Calculations on V_O plus 2 N replacing 2 neighboring O, near the a-SiO2/a-InGaZnO4 heterointerface (0.8 Å from interface 1 on the amorphous InGaZnO4 side) with HISS (remark: one site in one model; involves a charge at which two N have bonded as N2 or its anion; includes a wider rearrangement of the stack; an unsure charge correction; its depth differs with its charge; the same calculation in HSE06 missed its lab check) yield an Et − Ev (+6/0), a-InGaZnO4 of 2.57 eV and an Et − Ev (+5/0), a-InGaZnO4 of 2.55 eV.